First-principles data

Q: What does Meep, on r2SCAN give for SrHf4S8 (C2/m)?
A: The wire-grid polarisation extinction ratio for 248 nm light is 13.0 dB and the pass-axis transmittance of the wire grid at 248 nm is 64 %.

Task: estimate the Meep, on r2SCAN result for Fe8Ir (R-3).
Answer: wire-grid polarisation extinction ratio for 248 nm light 22.7 dB and pass-axis transmittance of the wire grid at 248 nm 48 %

Q: What does Meep, on r2SCAN give for Er3AsS2 (Immm)?
A: The wire-grid polarisation extinction ratio for 248 nm light is 29.2 dB and the pass-axis transmittance of the wire grid at 248 nm is 46 %.

Task: estimate the Meep, on r2SCAN result for Hf3ZrN4 (P63/mmc).
Answer: wire-grid polarisation extinction ratio for 248 nm light 20.2 dB and pass-axis transmittance of the wire grid at 248 nm 53 %

Task: estimate the Meep, on r2SCAN result for VAl2 (I41/amd).
Answer: wire-grid polarisation extinction ratio for 248 nm light 38.4 dB and pass-axis transmittance of the wire grid at 248 nm 43 %

Q: What does Meep, on r2SCAN give for CuNi3O6 (Cmmm)?
A: The wire-grid polarisation extinction ratio for 248 nm light is 19.4 dB and the pass-axis transmittance of the wire grid at 248 nm is 42 %.

Q: What does Meep, on r2SCAN+rVV10 give for TiNb2C3 (P-3m1)?
A: The wire-grid polarisation extinction ratio for 248 nm light is 34.8 dB and the pass-axis transmittance of the wire grid at 248 nm is 45 %.

Task: estimate the Meep, on r2SCAN with the gap of HSE06 result for BaRuO4 (P21/c).
Answer: wire-grid polarisation extinction ratio for 248 nm light 19.0 dB and pass-axis transmittance of the wire grid at 248 nm 54 %

Task: estimate the Meep, on r2SCAN result for In7Ge2 (P-31m).
Answer: wire-grid polarisation extinction ratio for 248 nm light 15.5 dB and pass-axis transmittance of the wire grid at 248 nm 56 %

Q: What does Meep, on r2SCAN+rVV10 give for TmAsSe (P4/nmm) (gap: HSE06, wavelength: 248, period: 100, width: 30, height: 225)?
A: The wire-grid polarisation extinction ratio for 248 nm light is 60.1 dB and the pass-axis transmittance of the wire grid at 248 nm is 27 %.

Task: estimate the Meep, on r2SCAN+U with the gap of HSE06 result for KFeMo2O8 (P-3m1).
Answer: wire-grid polarisation extinction ratio for 248 nm light 9.6 dB and pass-axis transmittance of the wire grid at 248 nm 67 %

Task: estimate the Meep, on r2SCAN result for Ca3BiO6 (R-3).
Answer: wire-grid polarisation extinction ratio for 248 nm light 1.8 dB and pass-axis transmittance of the wire grid at 248 nm 85 %

Task: estimate the Meep, on r2SCAN result for La4Rh3Au (Pmm2).
Answer: wire-grid polarisation extinction ratio for 248 nm light 24.2 dB and pass-axis transmittance of the wire grid at 248 nm 47 %

Q: What does Meep, on r2SCAN with the gap of HSE06 give for BiRuO4 (C2/c)?
A: The wire-grid polarisation extinction ratio for 248 nm light is 18.9 dB and the pass-axis transmittance of the wire grid at 248 nm is 51 %.

Task: estimate the Meep, on r2SCAN+D4 result for As8Se3 (R-3m).
Answer: wire-grid polarisation extinction ratio for 248 nm light 24.9 dB and pass-axis transmittance of the wire grid at 248 nm 53 %

Q: What does Meep, on r2SCAN give for Zr2TaC2 (C2/c)?
A: The wire-grid polarisation extinction ratio for 248 nm light is 34.7 dB and the pass-axis transmittance of the wire grid at 248 nm is 44 %.

Task: estimate the Meep, on r2SCAN result for MgHg12 (Im-3).
Answer: wire-grid polarisation extinction ratio for 248 nm light 9.1 dB and pass-axis transmittance of the wire grid at 248 nm 39 %

Q: What does Meep, on r2SCAN give for Ba3Ge2N2 (P21/m)?
A: The wire-grid polarisation extinction ratio for 248 nm light is 23.6 dB and the pass-axis transmittance of the wire grid at 248 nm is 45 %.

Task: estimate the Meep, on r2SCAN result for Sr2CuMnO3S (P4/nmm).
Answer: wire-grid polarisation extinction ratio for 248 nm light 19.3 dB and pass-axis transmittance of the wire grid at 248 nm 53 %

Q: What does Meep, on r2SCAN give for MnPt5 (Cmmm)?
A: The wire-grid polarisation extinction ratio for 248 nm light is 19.0 dB and the pass-axis transmittance of the wire grid at 248 nm is 45 %.

Task: estimate the Meep, on r2SCAN with the gap of HSE06 result for inverse spinel MgFe2O4 (P4122).
Answer: wire-grid polarisation extinction ratio for 248 nm light 21.3 dB and pass-axis transmittance of the wire grid at 248 nm 49 %

Task: estimate the Meep, on r2SCAN with the gap of HSE06 result for NaBC (P63/mmc).
Answer: wire-grid polarisation extinction ratio for 248 nm light 17.2 dB and pass-axis transmittance of the wire grid at 248 nm 43 %

Q: What does Meep, on r2SCAN give for Sc2RuAg3 (P4/mmm)?
A: The wire-grid polarisation extinction ratio for 248 nm light is 24.5 dB and the pass-axis transmittance of the wire grid at 248 nm is 49 %.

Task: estimate the Meep, on r2SCAN result for LaScSi (I4/mmm).
Answer: wire-grid polarisation extinction ratio for 248 nm light 29.1 dB and pass-axis transmittance of the wire grid at 248 nm 45 %

Task: estimate the Meep, on r2SCAN+U with the gap of HSE06 result for FeTi2(PO4)3 (R-3c).
Answer: wire-grid polarisation extinction ratio for 248 nm light 10.9 dB and pass-axis transmittance of the wire grid at 248 nm 62 %

Q: What does Meep, on r2SCAN give for Heusler MgPd2In?
A: The wire-grid polarisation extinction ratio for 248 nm light is 19.2 dB and the pass-axis transmittance of the wire grid at 248 nm is 42 %.

Task: estimate the Meep, on r2SCAN+U with the gap of HSE06 result for Fe2O(SO4)2 (Cmce).
Answer: wire-grid polarisation extinction ratio for 248 nm light 16.7 dB and pass-axis transmittance of the wire grid at 248 nm 56 %

Q: What does Meep, on r2SCAN give for Cr3MnAl2 (P4mm)?
A: The wire-grid polarisation extinction ratio for 248 nm light is 27.8 dB and the pass-axis transmittance of the wire grid at 248 nm is 47 %.

Q: What does Meep, on r2SCAN give for In3Te2 (P-3m1)?
A: The wire-grid polarisation extinction ratio for 248 nm light is 15.4 dB and the pass-axis transmittance of the wire grid at 248 nm is 42 %.

Task: estimate the Meep, on r2SCAN result for Fe5Co4 (I4/mmm).
Answer: wire-grid polarisation extinction ratio for 248 nm light 19.9 dB and pass-axis transmittance of the wire grid at 248 nm 50 %

Task: estimate the Meep, on r2SCAN with the gap of HSE06 result for YZr4O9 (P1).
Answer: wire-grid polarisation extinction ratio for 248 nm light 0.9 dB and pass-axis transmittance of the wire grid at 248 nm 97 %

Q: What does Meep, on r2SCAN give for Y3Pd2Si3 (Cmcm)?
A: The wire-grid polarisation extinction ratio for 248 nm light is 29.7 dB and the pass-axis transmittance of the wire grid at 248 nm is 45 %.